Computed values

KFePdF6 in F-43m was studied in r²SCAN linear response, Monte Carlo, where its T_C (linear response) equals 566 K.

hcp Co in P63/mmc, no. 194 (transition: Curie) was studied in PBE linear response, Monte Carlo, where its T_C (linear response) equals 1513 K. Experiment gives Co (P63/mmc) a Curie temperature of 1403 K.

cubic Fe7Sn in Im-3m, no. 229 (transition: Curie) was studied in PBE linear response, Monte Carlo, where its T_C (linear response) equals 1106 K.

Within r²SCAN linear response, Monte Carlo, double perovskite Sr2CrOsO6 in R-3, no. 148 (transition: Curie) is found to have a T_C (linear response) of 568 K. When Sr2CrOsO6 (R-3) is measured, the Curie temperature is 725 K.